Computed values

tetragonal Pd4AuIn3 intermetallic (space group P4/mmm) by r²SCAN => density of states within about 0.4 eV of the Fermi level 0.333 states/eV per atom
monoclinic molybdenum diarsenide (MoAs2) (space group C2/m), calcium substituting for molybdenum (Ca_Mo), 1 in every 12 substituted by DFT-LDA => density of states within about 0.4 eV of the Fermi level 0.409 states/eV per atom
YZr2Pd9 (space group P4/mmm), neutral Pd vacancy (site 2 of 4), 24-atom cell by optB88-vdW => density of states within about 0.4 eV of the Fermi level 0.149 states/eV per atom
triclinic BaAg2ZnF8 (barium silver zinc fluoride) (space group P-1), neutral silver vacancy (V_Ag), supercell of 36 atoms by HSE => density of states within about 0.4 eV of the Fermi level 0.307 states/eV per atom
orthorhombic Hf3Zr3CN5 (space group Pmm2), neutral nitrogen vacancy (V_N) (site 4 of 5), supercell of 24 atoms by HSE => density of states within about 0.4 eV of the Fermi level 0.266 states/eV per atom
tetragonal NiAl8 intermetallic (space group I4/mmm), tin substituting for aluminum (Sn_Al) (next to 11 Al and 1 Ni), 1 in every 24 substituted by OFR2 => density of states within about 0.4 eV of the Fermi level 0.395 states/eV per atom
HfTa2SnSe8 (space group P2/m) by HISS => density of states within about 0.4 eV of the Fermi level 0.159 states/eV per atom
tetragonal CaTiIr2Ge (calcium titanium iridium germanide) (space group I-4m2) by GGA-PBEsol => density of states within about 0.4 eV of the Fermi level 0.677 states/eV per atom
cubic MnIrCoGe (manganese iridium cobalt germanide) (space group F-43m), tin substituting for germanium (Sn_Ge), 25% Sn substitution by r2SCAN-L => density of states within about 0.4 eV of the Fermi level 0.288 states/eV per atom, spin polarisation near the Fermi level 88.02 %, net spin moment of the cell 20.01 μB, largest spin moment on one atom 3.481 μB
HfCo2Ga (space group P4/mmm), Au substituting for Co, 1 in 16 by rVV10 (remark: doubtful: the average over energy may be far from the value at the Fermi level itself, and can even change the other way) => density of states within about 0.4 eV of the Fermi level 0.759 states/eV per atom
MoReS4 (space group Pmmn) by r2SCAN+D3(BJ) => density of states within about 0.4 eV of the Fermi level 0.420 states/eV per atom
orthorhombic Ca2PtPdSn4 intermetallic (space group Amm2), neutral palladium vacancy (V_Pd), supercell of 32 atoms by HSE => density of states within about 0.4 eV of the Fermi level 0.300 states/eV per atom